Calculated properties

crystal  symmetry  case  method  remark  surface energy [J/m²]
ZrCo4P2  P42/mnm  (001) surface, 7.0 Å film  r2SCAN meta-GGA  doubtful  2.26
(100) Sc2MoGa5 surface  No. 107  9.2 Å slab  PET-OMAD-S (machine-learned potential)  -  1.42